Simulation summary

gaseous SiBrI3, name: bromotriiodosilane / G0W0@ωB97X-D3(BJ)//ωB97X-D3(BJ) / binding energy of occupied level 1 (counted from the highest, with levels of like energy grouped) 9.7 eV / binding energy of occupied level 2 (counted from the highest, with levels of like energy grouped) 9.9 eV / binding energy of occupied level 3 (counted from the highest, with levels of like energy grouped) 10.6 eV / binding energy of occupied level 4 (counted from the highest, with levels of like energy grouped) 11.3 eV / binding energy of occupied level 5 (counted from the highest, with levels of like energy grouped) 13.0 eV / binding energy of occupied level 6 (counted from the highest, with levels of like energy grouped) 13.3 eV
gaseous InMe(OH)2, name: dihydroxo(methyl)indium / G0W0@ωB97X-D3(BJ)//ωB97X-D3(BJ) / binding energy of occupied level 1 (counted from the highest, with levels of like energy grouped) 10.8 eV
gaseous RuI2(CO), name: carbonyldiiodoruthenium / G0W0@ωB97X-D3(BJ)//ωB97X-D3(BJ) (remark: not checked against measurements) / binding energy of occupied level 1 (counted from the highest, with levels of like energy grouped) 8.7 eV / binding energy of occupied level 2 (counted from the highest, with levels of like energy grouped) 9.1 eV / binding energy of occupied level 3 (counted from the highest, with levels of like energy grouped) 9.6 eV / binding energy of occupied level 4 (counted from the highest, with levels of like energy grouped) 10.1 eV / binding energy of occupied level 5 (counted from the highest, with levels of like energy grouped) 10.3 eV / binding energy of occupied level 6 (counted from the highest, with levels of like energy grouped) 10.3 eV
gaseous Nb(NMe2)5, name: pentakis(dimethylamido)niobium / G0W0@ωB97X-D3(BJ)//ωB97X-D3(BJ) (remark: not checked against measurements) / binding energy of occupied level 1 (counted from the highest, with levels of like energy grouped) 7.2 eV / binding energy of occupied level 2 (counted from the highest, with levels of like energy grouped) 8.1 eV / binding energy of occupied level 3 (counted from the highest, with levels of like energy grouped) 8.5 eV / binding energy of occupied level 4 (counted from the highest, with levels of like energy grouped) 10.1 eV / binding energy of occupied level 5 (counted from the highest, with levels of like energy grouped) 10.5 eV / binding energy of occupied level 6 (counted from the highest, with levels of like energy grouped) 11.1 eV